Simulation summary

When the ligand transfer O* + Hhfac → O-H* + hfac*, which hands hfac to a top Hf atom (originally bonded to 6 O) on bare monoclinic HfO2(-111) (1.31 nm² cell) is calculated with HSE06-D3(BJ)//r2SCAN+rVV10 (remark: not checked against measurements), the initial-state adsorption energy E_ads (negative values indicate binding) is -1.17 eV, the reaction energy relative to the separated reactants is -2.41 eV and the reaction energy (from the separated reactants to the product, in the surface's lowest form found) is -3.00 eV.

We ran one-shot HSE06 on r2SCAN+rVV10 orbitals and geometries on an unsupported (110) nanosheet comprising 6 cationic layers of t-Hf₀.₅Zr₀.₅O₂ (P42/nmc) (orientation referred to a 3.6 Å × 3.6 Å × 5.2 Å cell, cation planes alternately Hf and Zr, 1 surface O per 26 Å² on each face replaced with 2 Cl apiece) (remark: not checked against measurements) and found that its energy of the uncleaved crystal above the bulk monoclinic phase (space group P21/c) is 125.9 meV per cation.

We ran r2SCAN+rVV10 on the removal of one surface atom as AlO(g) on initially bare NiAl(110), after adsorbing 1.1 O per nm² (0.92 nm² cell) (remark: not checked against measurements; an upper bound) and found that its ΔE_rem (minimum over sites found, any ligands supplied by the surface) is 7.01 eV.

When the gas-phase dissociative ionization e⁻ + ZnMe(vinyl) → Zn(vinyl) + CH3⁺ + 2 e⁻ is calculated with PBE0-D3(BJ)//ωB97X-D3(BJ) (remark: not checked against measurements), the thermodynamic threshold (T = 0 K) is 13.08 eV.